Relaxed structures from a DFT study of an O vacancy near the interface of SiO2 on 4H-SiC(1-100)

They can include metastable forms and reference structures, such as a clean host or a free molecule. Learned potentials proposed many of the starting structures, and made any amorphous part.

A periodic cell (C80H4O68Si112), relaxed in r2SCAN:
264
Lattice="12.3112 0 0 0 10.0772 0 -0.1149 0.7693 25.09" pbc="T T T"
Si 7.637 5.152 0.178
Si 4.545 5.269 0.176
C 7.773 7.056 0.211
C 1.506 7.172 0.244
C 4.621 7.182 0.161
H 3.051 10.017 0.175
Si 1.495 5.282 0.315
Si 10.764 5.132 0.352
C 10.756 7.024 0.377
Si 6.11 2.681 1.136
Si 3.044 2.772 1.119
C 9.166 4.529 1.128
C 6.091 4.565 1.052
Si 3.071 7.752 1.134
Si 6.178 7.761 1.059
Si -0.001 2.64 1.158
Si 9.197 2.685 1.226
C 0.004 4.526 1.177
C 3.05 4.666 1.186
Si 9.227 7.745 1.203
Si 12.296 7.749 1.187
C 3.058 9.619 1.2
C 6.182 9.644 1.161
C 9.205 9.641 1.183
C 12.248 9.628 1.196
Si 1.514 0.184 2.041
Si 4.608 0.193 2.022
C 1.544 2.076 2.026
C 4.566 2.091 2.003
Si 7.677 0.178 2.092
Si 10.736 0.174 2.097
C 7.644 2.075 2.068
C 10.758 2.069 2.07
Si 6.125 5.206 2.877
Si 9.192 5.199 2.918
C -0.013 7.09 2.947
C 3.068 7.127 2.923
C 6.162 7.105 2.859
Si 3.06 5.239 2.95
Si 12.296 5.189 2.951
C 9.22 7.096 2.955
Si 1.53 2.695 3.81
Si 4.584 2.699 3.796
Si 7.658 2.693 3.828
Si 10.754 2.69 3.831
C 1.524 4.585 3.844
C 4.6 4.59 3.808
C 7.656 4.582 3.807
C 10.74 4.578 3.821
Si 1.527 7.735 3.825
Si 4.617 7.741 3.787
Si 7.676 7.723 3.818
Si 10.76 7.719 3.84
C 1.514 9.623 3.82
C 4.608 9.629 3.804
C 7.677 9.611 3.849
C 10.748 9.608 3.856
Si -0.016 0.172 4.718
Si 3.062 0.174 4.696
Si 6.133 0.176 4.713
Si 9.212 0.168 4.732
C -0.01 2.069 4.701
C 3.058 2.07 4.695
C 6.118 2.07 4.696
C 9.207 2.066 4.703
Si 1.517 5.212 5.62
Si 4.602 5.215 5.588
Si 7.668 5.211 5.595
Si 10.745 5.208 5.604
C 1.523 7.107 5.61
C 4.61 7.112 5.577
C 7.678 7.104 5.598
C 10.757 7.101 5.616
Si -0.018 2.69 6.472
Si 3.058 2.695 6.466
Si 6.124 2.692 6.47
Si 9.209 2.689 6.472
C 3.064 4.586 6.497
C 6.13 4.58 6.478
C 9.213 4.58 6.492
C 12.279 4.581 6.507
Si -0.019 7.728 6.5
Si 3.07 7.732 6.48
Si 6.142 7.735 6.482
Si 9.217 7.728 6.497
C -0.017 9.615 6.497
C 3.06 9.618 6.476
C 6.135 9.622 6.486
C 9.216 9.613 6.503
C 4.581 2.072 7.348
C 7.669 2.067 7.339
C 10.756 2.068 7.342
C 1.521 2.067 7.353
Si 10.755 10.247 7.38
Si 1.526 10.251 7.366
Si 4.594 10.256 7.366
Si 7.675 10.252 7.378
Si 3.07 5.207 8.286
Si 6.134 5.211 8.254
Si 9.213 5.202 8.286
Si 12.269 5.2 8.298
C -0.022 7.097 8.296
C 3.075 7.103 8.274
C 6.151 7.107 8.251
C 9.218 7.096 8.284
Si 1.517 2.683 9.122
Si 4.585 2.7 9.119
Si 7.672 2.686 9.112
Si 10.735 2.689 9.111
C 7.667 4.58 9.125
Si 1.537 7.732 9.131
Si 4.632 7.736 9.15
C 4.595 9.621 9.133
C 7.681 9.618 9.148
C 1.505 4.575 9.157
C 4.612 4.59 9.181
C 10.735 4.585 9.24
Si 7.677 7.737 9.166
Si 10.739 7.718 9.169
C 1.526 9.611 9.155
C 10.758 9.595 9.165
C 6.112 2.073 9.938
C 9.229 2.053 9.949
C -0.034 2.039 9.963
C 3.037 2.067 10.015
Si -0.019 10.246 10.015
Si 3.071 10.251 10.038
Si 6.137 10.272 10.014
Si 9.216 10.255 10.049
Si 1.499 5.183 10.938
Si 7.654 5.216 10.893
C 4.661 7.122 10.926
C 7.687 7.117 10.942
Si 4.664 5.218 10.993
C 1.538 7.098 10.97
Si 10.73 5.172 11.11
C 10.739 7.081 11.069
Si -0.004 7.85 11.553
Si 6.181 2.648 11.713
Si 9.163 2.608 11.749
Si 12.236 2.628 11.708
Si 3.044 2.732 11.776
C 9.106 4.5 11.845
C 3.05 4.617 11.782
Si 3.145 7.749 11.797
Si 6.171 7.811 11.831
C 3.066 9.626 11.828
C 9.241 9.625 11.826
C 6.128 9.663 11.766
C -0.003 4.511 11.896
C 6.21 4.554 11.88
Si 9.163 7.781 11.901
C -0.001 9.623 11.891
C 7.669 2.011 12.465
C 10.731 2.026 12.608
C 1.459 2.119 12.646
C 4.579 2.113 12.592
Si 7.668 10.346 12.648
Si 1.566 10.289 12.743
Si 4.625 10.307 12.684
Si 10.729 10.257 12.77
O 8.664 4.699 13.247
O 3.334 7.007 13.248
O 6.351 7.505 13.449
Si 3.057 5.412 13.458
O 8.954 7.461 13.515
H 10.696 2.461 13.615
Si 7.057 4.428 13.636
Si 0.418 4.399 13.732
O 1.123 2.881 13.885
O 1.588 5.436 14.149
H 4.639 9.84 14.086
Si 4.743 2.981 14.183
O 7.649 9.668 14.153
O 4.138 4.537 14.277
Si 7.638 8.048 14.337
O 1.697 9.769 14.261
O 10.833 9.804 14.345
O 6.33 3.16 14.427
O 11.518 4.699 14.762
O 6.852 5.433 14.913
O 3.998 2.213 15.387
O 2.805 7.795 15.733
Si 1.734 9.011 15.686
O 7.64 7.83 15.947
O 0.218 8.455 15.888
Si 11.188 9.382 15.875
Si 11.226 4.549 16.357
Si 6.108 5.285 16.36
O 5.103 6.558 16.448
O 10.879 2.989 16.587
O 9.958 8.663 16.587
O 11.573 0.549 16.812
Si 4.04 2.974 16.826
O 5.33 3.931 16.83
Si 4 7.644 16.83
O 2.184 10.097 16.809
O 9.956 5.396 16.858
O 2.81 4.002 17.024
O 4.591 9.167 17.077
O 0.267 4.907 17.214
Si 8.515 8.343 17.237
O 7.291 5.257 17.434
Si 11.692 1.957 17.523
O 0.918 2.426 17.695
Si 3.527 10.252 17.724
Si 1.435 3.956 17.844
O 4.031 1.712 17.86
Si 8.768 5.511 17.972
O 7.801 9.626 17.979
O 3.264 7.219 18.216
O 8.73 7.119 18.319
O 11.091 2.032 19.006
O 8.991 4.351 19.113
O 3.208 9.697 19.22
O 1.772 4.328 19.376
Si 8.048 10.213 19.504
Si 3.345 8.109 19.568
O 9.621 9.801 19.637
O 7.926 1.8 19.762
O 4.822 7.845 20.16
Si 8.601 3.26 20.291
O 11.701 8.167 20.362
O 2.092 7.67 20.469
O 7.039 9.342 20.488
Si 11.304 2.139 20.603
Si 10.681 9.376 20.775
Si 1.211 4.344 20.889
O 9.921 2.799 21.119
O 0.212 3.084 21.072
O 0.418 5.754 21.07
Si 0.629 7.363 21.075
Si 6.129 8.095 21.074
O 11.543 10.707 21.146
O 6.946 6.695 21.229
O 7.802 4.205 21.384
O 2.462 4.151 21.937
O 9.662 8.973 21.954
Si 7.81 5.654 22.143
O 9.253 6.422 22.349
O 5.519 8.34 22.548
O 0.628 7.898 22.588
Si 9.382 7.883 23.076
O 2.951 8.95 23.119
Si 2.761 4.503 23.488
Si 4.488 8.921 23.622
O 7.321 5.462 23.697
Si 1.422 8.786 23.655
O 0.793 10.302 23.698
O 4.968 10.49 23.746
O 4.11 5.415 23.754
O 7.656 0.886 23.86
O 10.506 0.858 23.897
O 1.472 5.411 23.906
O 8.008 8.235 23.913
H 10.707 5.484 24.032
O 10.662 8.117 24.05
Si 11.996 1.028 24.568
Si 6.181 1.108 24.556
Si 9.08 1.192 24.603
O 2.876 3.253 24.561
O 5.972 2.718 24.745
O -0.082 2.648 24.766
O 9.088 2.815 24.815

A periodic cell (C80H4O68Si112, charge -2), relaxed in r2SCAN:
264
Lattice="12.3112 0 0 0 10.0772 0 -0.1149 0.7693 25.09" pbc="T T T"
C 4.609 7.19 0.149
Si 7.627 5.167 0.187
Si 4.533 5.275 0.17
C 7.766 7.071 0.202
C 1.493 7.179 0.232
H 3.037 10.027 0.168
Si 10.753 5.141 0.348
Si 1.482 5.288 0.311
C 10.747 7.033 0.368
C 6.079 4.574 1.043
Si 6.1 2.689 1.134
Si 3.031 2.779 1.12
C 9.157 4.538 1.121
Si 3.059 7.76 1.131
Si 6.167 7.771 1.054
Si 12.299 2.646 1.156
Si 9.189 2.694 1.223
C 12.304 4.533 1.167
C 3.038 4.673 1.175
Si 9.219 7.756 1.2
Si 12.285 7.757 1.186
C 3.046 9.628 1.191
C 12.238 9.635 1.187
C 6.171 9.654 1.153
C 9.196 9.651 1.174
Si 1.503 0.191 2.044
Si 4.595 0.201 2.022
C 1.532 2.084 2.023
C 4.555 2.099 1.994
Si 7.668 0.187 2.091
Si 10.728 0.183 2.098
C 7.636 2.084 2.059
C 10.747 2.078 2.064
C 6.153 7.114 2.844
Si 3.048 5.247 2.947
Si 6.113 5.215 2.874
Si 9.184 5.209 2.917
Si 12.286 5.197 2.95
C 3.056 7.135 2.911
C 9.212 7.106 2.943
C 12.29 7.098 2.937
Si 1.515 2.703 3.818
Si 4.572 2.707 3.797
Si 7.654 2.703 3.828
Si 10.745 2.7 3.836
C 1.514 4.593 3.833
C 4.589 4.597 3.794
C 7.646 4.591 3.791
C 10.731 4.588 3.808
Si 1.515 7.743 3.831
Si 4.606 7.749 3.783
Si 7.667 7.732 3.814
Si 10.752 7.728 3.844
C 1.502 9.632 3.815
C 4.597 9.638 3.795
C 7.671 9.621 3.839
C 10.739 9.618 3.847
Si 3.049 0.181 4.703
Si 6.125 0.183 4.709
Si 9.207 0.178 4.738
Si 12.283 0.18 4.731
C 3.047 2.077 4.69
C 6.113 2.077 4.681
C 9.201 2.076 4.705
C 12.284 2.078 4.703
Si 1.505 5.222 5.621
Si 4.588 5.224 5.582
Si 7.661 5.222 5.586
Si 10.74 5.221 5.602
C 1.511 7.117 5.602
C 4.601 7.121 5.558
C 7.669 7.115 5.579
C 10.749 7.112 5.605
Si 3.037 2.702 6.476
Si 6.122 2.7 6.46
Si 9.214 2.702 6.494
Si 12.277 2.702 6.494
C 3.056 4.592 6.48
C 6.12 4.588 6.454
C 9.201 4.591 6.468
C 12.269 4.592 6.491
Si -0.03 7.737 6.523
Si 3.059 7.737 6.487
Si 6.134 7.74 6.473
Si 9.211 7.738 6.501
C -0.03 9.625 6.494
C 3.046 9.627 6.47
C 6.13 9.628 6.471
C 9.214 9.627 6.496
C 4.586 2.073 7.319
C 7.663 2.075 7.338
C 1.499 2.076 7.354
C 10.747 2.083 7.387
Si 1.505 10.26 7.389
Si 4.585 10.254 7.357
Si 7.672 10.257 7.372
Si 10.753 10.262 7.41
Si 6.12 5.22 8.236
C 6.144 7.112 8.234
Si 3.046 5.221 8.282
Si 9.215 5.225 8.264
Si 12.262 5.221 8.3
C -0.038 7.114 8.294
C 3.063 7.114 8.253
C 9.216 7.117 8.262
Si 4.582 2.7 9.083
Si 7.67 2.703 9.114
C 1.499 4.584 9.134
C 7.654 4.589 9.084
Si 4.615 7.724 9.139
C 4.593 9.611 9.115
C 7.678 9.626 9.134
Si 1.458 2.695 9.154
Si 10.778 2.711 9.207
C 4.606 4.588 9.157
C 10.717 4.602 9.195
Si 1.506 7.738 9.189
Si 7.682 7.739 9.15
Si 10.746 7.742 9.236
C 1.501 9.624 9.15
C 10.757 9.63 9.172
C 3.047 2.042 9.915
C 6.111 2.063 9.938
C 9.194 2.071 10.002
Si 3.049 10.221 10.012
Si 6.127 10.256 9.987
Si 9.222 10.263 10.041
C -0.018 2.094 10.114
Si -0.025 10.284 10.104
Si 7.655 5.229 10.838
Si 1.46 5.255 10.914
C 1.547 7.121 10.922
C 4.667 7.106 10.92
C 7.677 7.123 10.931
Si 4.636 5.214 10.981
Si 10.742 5.275 11.022
C 10.708 7.147 11.013
Si 3.029 2.697 11.618
Si 6.073 2.671 11.691
C 3.027 4.58 11.738
Si 9.208 2.675 11.772
C 6.208 4.543 11.841
C 9.128 4.55 11.758
C -0.043 4.684 11.841
Si 3.098 7.682 11.77
Si 6.17 7.792 11.818
C 3.073 9.559 11.791
C 6.135 9.666 11.751
C 9.21 9.67 11.822
Si 9.191 7.795 11.866
C -0.021 9.651 11.859
Si -0.002 7.68 12.093
Si -0.016 2.816 12.178
C 4.541 2.087 12.568
C 7.6 2.107 12.606
Si 4.586 10.274 12.637
Si 7.652 10.322 12.649
C 1.652 2.023 12.678
C 10.666 2.049 12.722
Si 1.545 10.214 12.668
Si 10.769 10.271 12.75
O 8.695 4.934 13.139
O 3.322 6.92 13.23
Si 2.97 5.339 13.442
Si 7.156 4.434 13.499
O 6.373 7.496 13.458
O 8.96 7.557 13.508
H 10.501 2.372 13.757
Si 0.129 4.557 13.786
O 7.308 2.822 13.869
O 2.216 2.431 13.993
H 4.629 9.827 14.047
Si 3.83 2.773 14.108
O 1.555 5.289 14.183
O 1.712 9.713 14.212
O 7.6 9.729 14.177
O 4.017 4.408 14.31
Si 7.65 8.1 14.315
O 10.787 9.796 14.339
O 6.638 5.102 14.849
O 11.397 5.294 14.882
O 4.325 2.111 15.484
Si 1.742 9.01 15.645
O 2.78 7.752 15.751
O 7.643 7.844 15.924
Si 11.163 9.444 15.865
O 0.219 8.57 16.004
Si 11.34 4.813 16.409
Si 6.125 5.18 16.368
O 10.962 3.231 16.528
O 5.098 6.438 16.451
O 9.946 8.726 16.642
O 11.456 0.709 16.715
O 2.286 10.117 16.732
Si 3.992 7.542 16.809
Si 4.227 2.863 16.905
O 5.493 3.838 17.026
O 2.956 3.853 17.062
O 4.631 9.041 17.085
O 0.469 4.989 17.196
O 7.466 5.287 17.223
O 10.174 5.592 17.209
Si 8.482 8.394 17.229
Si 11.661 2.099 17.434
O 0.908 2.455 17.695
Si 3.591 10.172 17.692
Si 1.542 3.942 17.818
O 4.178 1.592 17.926
Si 8.793 5.599 18.035
O 7.753 9.688 17.958
O 3.276 7.111 18.212
O 8.597 7.204 18.37
O 11.021 2.131 18.922
O 8.864 4.417 19.174
O 3.195 9.615 19.173
O 1.861 4.312 19.368
Si 3.343 8.038 19.536
Si 8.01 10.231 19.491
O 9.581 9.813 19.622
O 7.885 1.814 19.787
O 4.817 7.797 20.15
Si 8.557 3.277 20.315
O 11.695 8.175 20.342
Si 11.279 2.175 20.513
O 2.09 7.636 20.455
O 7.012 9.341 20.476
Si 10.669 9.391 20.736
Si 1.224 4.341 20.847
O 11.53 0.659 21.048
O 0.203 3.094 20.994
O 0.411 5.745 21.026
O 9.909 2.818 21.091
Si 0.619 7.356 21.05
Si 6.114 8.085 21.063
O 6.939 6.691 21.23
O 7.773 4.185 21.451
O 2.441 4.145 21.937
O 9.677 8.981 21.938
Si 7.799 5.66 22.159
O 9.244 6.431 22.34
O 5.497 8.344 22.531
O 0.625 7.893 22.563
Si 9.381 7.896 23.064
O 2.937 8.963 23.109
Si 2.742 4.508 23.486
Si 1.406 8.785 23.643
Si 4.474 8.927 23.615
O 4.094 5.42 23.744
O 7.308 5.484 23.706
O 0.766 10.299 23.676
O 4.964 10.495 23.733
O 7.646 0.897 23.853
O 10.494 0.867 23.884
O 1.456 5.422 23.896
O 8.005 8.242 23.897
H 10.696 5.498 24.026
O 10.66 8.126 24.039
Si 11.983 1.032 24.564
Si 6.172 1.115 24.555
Si 9.07 1.202 24.601
O 2.859 3.26 24.556
O 5.961 2.726 24.738
O -0.091 2.652 24.758
O 9.08 2.825 24.806

A periodic cell (C80H4O68Si112), relaxed in r2SCAN:
264
Lattice="12.3112 0 0 0 10.0772 0 -0.1149 0.7693 25.09" pbc="T T T"
Si 7.634 5.176 0.187
Si 4.543 5.284 0.166
C 7.772 7.08 0.206
C 1.506 7.193 0.238
C 4.621 7.198 0.156
H 3.06 10.037 0.166
Si 10.761 5.153 0.344
Si 1.493 5.302 0.308
C 10.753 7.045 0.368
Si 6.112 2.699 1.134
Si 3.043 2.79 1.109
C 6.089 4.583 1.051
C 9.165 4.55 1.125
Si 3.076 7.77 1.126
Si 6.179 7.779 1.057
Si -0.003 2.662 1.152
Si 9.197 2.706 1.222
C 0.002 4.546 1.167
C 3.05 4.683 1.175
Si 9.226 7.768 1.197
Si 12.294 7.77 1.177
C 3.062 9.638 1.19
C 12.248 9.649 1.185
C 6.184 9.662 1.155
C 9.206 9.663 1.173
Si 1.516 0.204 2.028
Si 4.611 0.21 2.018
C 1.544 2.096 2.017
C 4.567 2.108 1.997
Si 7.679 0.197 2.088
Si 10.736 0.196 2.088
C 7.647 2.094 2.068
C 10.755 2.091 2.066
Si -0.014 5.21 2.942
Si 6.128 5.223 2.875
Si 9.194 5.22 2.914
Si 3.066 5.256 2.94
C -0.009 7.111 2.935
C 3.083 7.144 2.908
C 6.173 7.122 2.857
C 9.222 7.116 2.945
Si 1.53 2.713 3.803
Si 4.588 2.714 3.793
Si 7.665 2.713 3.83
Si 10.753 2.713 3.828
C 1.528 4.601 3.829
C 4.604 4.604 3.802
C 7.66 4.603 3.807
C 10.74 4.599 3.811
Si 7.687 7.742 3.822
Si 10.761 7.742 3.829
Si 1.541 7.754 3.8
Si 4.631 7.756 3.783
C 1.519 9.643 3.805
C 4.617 9.645 3.801
C 7.684 9.63 3.845
C 10.748 9.631 3.844
Si -0.014 0.196 4.702
Si 3.067 0.187 4.687
Si 6.143 0.189 4.713
Si 9.215 0.19 4.731
C -0.015 2.091 4.694
C 3.06 2.083 4.688
C 6.128 2.084 4.695
C 9.212 2.09 4.719
Si 1.525 5.232 5.601
Si 4.611 5.227 5.582
Si 7.676 5.234 5.598
Si 10.748 5.233 5.592
C 1.552 7.127 5.567
C 4.638 7.124 5.573
C 7.703 7.125 5.61
C 10.764 7.124 5.599
Si 0.008 7.751 6.441
Si -0.022 2.718 6.466
Si 3.058 2.703 6.459
Si 6.138 2.702 6.468
Si 9.215 2.723 6.495
C -0.03 4.601 6.479
C 3.069 4.594 6.481
C 6.136 4.591 6.476
C 9.217 4.613 6.498
Si 3.091 7.74 6.462
Si 6.171 7.742 6.497
Si 9.247 7.753 6.522
C -0.019 9.643 6.471
C 3.068 9.628 6.464
C 6.152 9.63 6.49
C 9.226 9.64 6.501
C 1.509 2.075 7.335
C 4.598 2.073 7.328
Si 1.522 10.259 7.349
Si 10.758 0.228 7.365
C 7.677 2.075 7.37
C 10.759 2.125 7.384
Si 4.604 10.254 7.353
Si 7.69 10.255 7.391
C 0.046 7.115 8.177
C 3.112 7.104 8.243
Si -0.035 5.233 8.259
Si 3.071 5.21 8.269
Si 6.138 5.213 8.255
Si 9.227 5.244 8.293
C 6.203 7.106 8.28
C 9.289 7.136 8.338
Si 1.495 2.689 9.099
Si 4.596 2.692 9.085
Si 7.671 2.687 9.145
C 1.496 4.571 9.112
C 7.67 4.581 9.119
Si 1.559 7.718 9.094
Si 4.656 7.716 9.142
Si 10.914 7.836 9.134
C 1.513 9.611 9.125
C 4.607 9.602 9.118
C 10.766 9.7 9.116
Si 10.756 2.716 9.194
C 4.609 4.578 9.179
C 10.736 4.649 9.246
Si 7.741 7.728 9.235
C 7.695 9.611 9.176
C 3.049 2.037 9.908
C 6.104 2.049 9.974
C 9.207 2.04 10.045
Si 3.061 10.215 9.99
Si 6.131 10.243 10.008
Si -0.019 10.284 10.03
C -0.004 2.08 10.063
Si 9.235 10.214 10.079
Si 1.438 5.181 10.879
Si 7.634 5.188 10.877
C 1.472 7.077 10.876
C 4.661 7.089 10.923
Si 4.612 5.196 11.003
Si 10.7 5.133 11.141
C 7.752 7.078 11.055
Si 12.055 7.779 11.288
Si 2.988 2.674 11.613
Si 6.029 2.644 11.733
Si 3.079 7.688 11.738
Si 9.183 2.609 11.822
C 9.072 4.464 11.81
C 2.965 4.579 11.755
C 3.056 9.547 11.763
C 12.249 9.583 11.807
C 6.111 9.652 11.775
Si -0.024 2.637 11.889
C -0.043 4.466 11.863
C 6.172 4.512 11.869
Si 6.155 7.775 11.873
C 9.227 9.561 11.903
C 10.894 6.705 12.236
Si 9.209 7.657 12.245
C 1.569 1.951 12.63
C 4.455 2.107 12.627
C 7.571 2.058 12.637
C 10.722 2.011 12.713
Si 1.527 10.121 12.652
Si 4.549 10.273 12.667
Si 7.62 10.274 12.7
Si 10.754 10.223 12.784
O 8.646 4.94 13.16
O 3.291 6.966 13.203
Si 2.75 5.443 13.417
Si 11.985 5.53 13.379
Si 7.11 4.4 13.526
O 6.23 7.524 13.527
H 10.699 2.408 13.738
O 8.777 7.559 13.825
O 1.987 2.498 13.935
O 7.318 2.794 13.893
O 1.215 5.776 13.886
Si 3.611 2.838 14.134
H 4.556 9.808 14.068
O 1.646 9.558 14.172
O 7.466 9.764 14.247
O 3.623 4.478 14.406
O 10.825 9.75 14.356
Si 7.423 8.149 14.483
O 6.479 5.047 14.83
O 11.245 5.071 14.751
O 4.13 2.147 15.473
Si 1.687 8.907 15.649
O 2.712 7.642 15.774
Si 11.113 9.374 15.909
O 0.151 8.454 15.974
O 7.401 7.9 16.074
Si 11.294 4.675 16.321
O 10.976 3.086 16.435
Si 6.072 5.114 16.39
O 5.031 6.352 16.496
O 9.829 8.682 16.585
O 2.22 10.049 16.688
O 11.457 0.59 16.803
Si 3.93 7.462 16.849
Si 4.165 2.83 16.936
O 5.481 3.743 17.018
O 0.445 4.914 17.026
O 10.141 5.466 17.121
O 4.554 8.975 17.067
O 2.951 3.871 17.153
O 7.459 5.245 17.155
Si 8.4 8.374 17.292
Si 11.665 2.024 17.448
O 0.911 2.417 17.656
Si 3.518 10.107 17.676
Si 1.489 3.928 17.809
O 4.12 1.522 17.895
Si 8.78 5.533 17.997
O 7.715 9.671 18.026
O 3.228 7.055 18.256
O 8.61 7.134 18.355
O 11.037 2.163 18.926
O 8.836 4.371 19.145
O 3.101 9.568 19.149
O 1.7 4.357 19.35
Si 7.997 10.23 19.55
Si 3.306 8.008 19.567
O 9.575 9.815 19.628
O 7.86 1.806 19.82
O 4.802 7.831 20.144
Si 8.538 3.267 20.328
O 11.685 8.175 20.351
Si 11.271 2.177 20.531
O 2.077 7.594 20.504
O 7.011 9.336 20.531
Si 10.664 9.393 20.746
Si 1.17 4.358 20.875
O 11.53 0.659 21.042
O 0.185 3.088 21.044
O 9.896 2.813 21.091
O 0.351 5.75 21.086
Si 0.591 7.354 21.088
Si 6.097 8.078 21.079
O 6.915 6.679 21.224
O 7.771 4.194 21.45
O 2.43 4.174 21.919
O 9.668 9.002 21.948
Si 7.789 5.667 22.16
O 9.229 6.449 22.338
O 5.484 8.316 22.546
O 0.603 7.92 22.588
Si 9.369 7.91 23.067
O 2.941 8.97 23.114
Si 2.748 4.523 23.472
Si 1.412 8.805 23.649
Si 4.477 8.931 23.622
O 4.102 5.431 23.741
O 7.307 5.49 23.711
O 0.783 10.323 23.682
O 4.978 10.496 23.731
O 7.657 0.908 23.85
O 10.504 0.884 23.882
O 1.465 5.437 23.896
O 7.994 8.257 23.903
H 10.7 5.507 24.023
O 10.647 8.14 24.042
Si 6.183 1.122 24.55
O 2.868 3.274 24.548
Si 11.992 1.052 24.558
Si 9.079 1.216 24.595
O 5.972 2.732 24.743
O -0.085 2.671 24.759
O 9.086 2.838 24.809
